Simulation summary

Q: What does optB86b-vdW give for 6L MoS2 (AbA/BcB/CaC/AbA/BcB/AbA) (sites lettered from the bottom, anions in capitals) (remark: not checked against measurements; this method probably binds layers somewhat too strongly)?
A: The interlayer binding energy Eb per interface is 25.24 meV/Å².